First-principles data

When the initial uptake of tricarbonyl(trimethylenemethane)ruthenium after the inhibitor 1-hexyne (100 Pa; a full layer wherever it stays) on bare TiN(100) versus amorphous SiO2 with 4.1 OH per nm² (precursor at 10 Pa) is calculated with transition-state theory on rev-vdW-DF2//r2SCAN+rVV10 (no better than guessing on published processes) (remark: this method missed its lab check on sticking probabilities; first steps on ideal surfaces, not a film's selectivity; one patch of a glass that a learned potential made; the limits are for a further step that takes 1 s or no time; the reference surface relaxed to a lower form; the slab has a lower form; this approach missed its lab check on selectivity; uptake on TiN(100) is rough), the lower limit of log10 of the uptake rate on TiN(100) over that on SiO2 (150 °C) is 2.6, the lower limit of log10 of the uptake rate on TiN(100) over that on SiO2 (250 °C) is -25.8, the lower limit of log10 of the uptake rate on TiN(100) over that on SiO2 (350 °C) is -2.2, the upper limit of log10 of the uptake rate on TiN(100) over that on SiO2 (150 °C) is 7.3, the upper limit of log10 of the uptake rate on TiN(100) over that on SiO2 (250 °C) is -20.9 and the upper limit of log10 of the uptake rate on TiN(100) over that on SiO2 (350 °C) is 8.5.